We ran GGA-PBEsol on a single copper adatom on Ru(0001) whose surface layer is a quarter Co (remark: the added element's arrangement is assumed) and found that its adatom–Co bond length (shortest) at the most stable site is 2.35 Å, its vertical adatom height in the most favourable adsorption site, referenced to the clean surface's outermost atom is 1.81 Å, its Bader charge q in the most favorable site is 0.04 e and its adatom spin moment magnitude (Hirshfeld) at the preferred adsorption site is 0.01 μB.